Computed values

Within r²SCAN ΔSCF on r²SCAN+rVV10 geometries, a surface W atom (bonded to 10 W, and to N of the adsorbate; 0.1 Å above the adsorbate-free surface's top heavy atom) beside intact adsorbed SiMe3(NEt2) on adsorbate-free W (110) facet (coverage 0.88 per nm²) (remark: its lab check passed, but had no case like this) is found to have a W 4f7/2 BE (vs. E_F, one-point calibration to experiment) of 31.28 eV, a W 4f7/2 core-level shift with respect to the substrate line of -0.12 eV, a W 4f7/2 XPS shift due to initial-state effects, measured from the substrate's own peak of 0.07 eV and a final-state term of ΔE_B(W 4f7/2) relative to the substrate peak of -0.19 eV.